Calculated properties

At the r2SCAN meta-GGA level, the (012) surface of Sr3Ca3Ti2Ge4O18 [P1] shows an E_surf of 1.36 J/m². According to r2SCAN meta-GGA, the (001) surface of Cu2FeAlTe4 [P-4m2] has an E_surf of 0.22 J/m². According to r2SCAN+rVV10, a (100)-oriented surface of Y2Rh3AuHg2 [#47] has an E_surf of 1.59 J/m². At the r2SCAN meta-GGA level, the (101) surface of CuAlSi2N4 [I-4] (remark: may be polar) shows an E_surf of 2.54 J/m². At the r2SCAN+rVV10 level, a (111)-oriented surface of La3AlO [#221] shows an E_surf of 1.22 J/m². According to r2SCAN meta-GGA, a (100)-oriented surface of carbon dioxide-I has an E_surf of 0.07 J/m². At the r2SCAN meta-GGA level, a (210)-oriented surface of ScFe4Si2 [#58] shows an E_surf of 2.27 J/m². According to r2SCAN meta-GGA, a (001)-oriented surface of FeO(O2) [#74] has an E_surf of 0.29 J/m². According to r2SCAN+U, a (210)-oriented surface of KAgNiF6 [#216] (remark: may be polar) has an E_surf of 0.67 J/m². At the r2SCAN+rVV10 level, a (116)-oriented surface of MgCd2TeSe2 [#119] shows an E_surf of 0.46 J/m². According to r2SCAN meta-GGA, the (121) surface of Cs15Bi(PO4)4Se4 [P1] (remark: perhaps lowered by a distortion) has an E_surf of 0.22 J/m². At the r2SCAN+rVV10 level, a (30-1)-oriented surface of Be2Sn2As3P [#5] shows an E_surf of 1.05 J/m². According to r2SCAN+rVV10, a (001)-oriented surface of Cu2CdSiS4 [#121] has an E_surf of 0.54 J/m². According to r2SCAN+rVV10, a (001)-oriented surface of Cs2SrCdI6 [#87] has an E_surf of 0.22 J/m². At the r2SCAN meta-GGA level, a (111)-oriented surface of RuOs2O6 [#58] shows an E_surf of 1.69 J/m². At the r2SCAN meta-GGA level, a (10-14)-oriented surface of ScTiMn4 [#160] shows an E_surf of 1.84 J/m². According to r2SCAN+rVV10, a (20-21)-oriented surface of NiAs-type chromium(II) selenide has an E_surf of 0.78 J/m². At the r2SCAN+rVV10 level, a (110)-oriented surface of Li2SnTe3 [#36] shows an E_surf of 0.38 J/m². At the r2SCAN meta-GGA level, a (101)-oriented surface of BaYCu2O5 [#123] shows an E_surf of 1.06 J/m². At the r2SCAN+rVV10 level, a (010)-oriented surface of VTe3 [#63] shows an E_surf of 0.23 J/m². According to r2SCAN meta-GGA, a (100)-oriented surface of InGa7As8 [#216] has an E_surf of 0.89 J/m². At the r2SCAN+rVV10 level, a (20-1)-oriented surface of C9S [#12] shows an E_surf of 0.19 J/m². According to r2SCAN meta-GGA, a (0001)-oriented surface of SrCdInBi2 [#166] has an E_surf of 0.39 J/m². At the r2SCAN meta-GGA level, the (112) surface of kesterite Cu2ZnGeS4 [I-4] (remark: may be polar) shows an E_surf of 0.61 J/m².